Hf2Si (space group Pnma) by r2SCAN => electronic density of states at the Fermi level N(E_F) 0.76 per eV per atom
La2PdZn4Ge3 (space group P-4m2) by r2SCAN => CIELAB lightness L* 79, CIELAB a* -1, color parameter b* 2, metric chroma C*_ab 2
BaPdSb3 (space group Cmcm) by r2SCAN+rVV10 => nearest-neighbour bond length d(Pd–Sb) 2.70 Å, nearest-neighbour bond length d(Ba–Sb) 3.64 Å
Au3Sb2 (space group P-3m1) by r2SCAN => average volume per atom 22.7 Å^3/atom
V7Ni (space group I4/mmm) by r2SCAN => K 191 GPa
SrMnAuP (space group P4/nmm) by r2SCAN => 11 component of the elastic stiffness tensor in Voigt notation 116 GPa, 12 component of the elastic stiffness tensor in Voigt notation 35.3 GPa, 13 component of the elastic stiffness tensor in Voigt notation 34.3 GPa, 33 component of the elastic stiffness tensor in Voigt notation 86.4 GPa, 44 component of the elastic stiffness tensor in Voigt notation 23.0 GPa, 66 component of the elastic stiffness tensor in Voigt notation 40.5 GPa
Ba4In3 (space group C2/c) by r2SCAN => barium 5p occupation number per atom 6.0, centre of gravity of the occupied Ba 5p states with respect to the Fermi energy -14.42 eV, indium 5s occupation number per atom 1.5, centre of gravity of the occupied In 5s states with respect to the Fermi energy -5.08 eV, indium 5p occupation number per atom 2.9, centre of gravity of the occupied In 5p states with respect to the Fermi energy -1.26 eV
ZrRh (space group Cmcm) by r2SCAN => mean Bader charge on zirconium atoms 1.58 e, mean Bader charge on rhodium atoms -1.58 e